Calculated properties

hybrid DFT (HSE06) run on Sc10Sn3Sb3 (P31m), In_Sb center, 1-in-9 replacement finished: substitutional energy = 1.18 eV
PET-OMAD-S+D3(BJ) (machine-learned potential) run on AgHg2BS4 (Pmn21), Se substituting for S (site 3 of 3), 1 in 16 finished: substitutional energy = 0.44 eV
BEEF-vdW run on HfW2TiSi4 (Pm), Sb substituting for Si (site 1 of 4), 1 in 16 (remark: doubtful: it includes the strain energy of another functional's geometry) finished: substitutional energy = 2.46 eV
r2SCAN+rVV10 run on Hf2TiNi (P4/mmm), Zr_Hf center, 1-in-16 replacement (remark: doubtful: the cell isn't fully relaxed) finished: substitutional energy = -0.38 eV
hybrid DFT (HSE06) run on MgCd3Se4 (P-43m), P substituting for Se, 1 in 16 finished: substitutional energy = 2.98 eV
HSE06+D3(BJ) run on TaS2 (R-3m), Nb_Ta center, 1-in-8 replacement finished: substitutional energy = 0.07 eV
DFT (LDA) run on In2GaAlAs4 (R3m), Sn_Al center, 1-in-4 replacement (remark: doubtful: it includes the strain energy of another functional's geometry) finished: substitutional energy = 1.18 eV
DFT (r2SCAN) run on CaIrB (C2/m), Hf_Ca center, 1-in-12 replacement finished: substitutional energy = 1.04 eV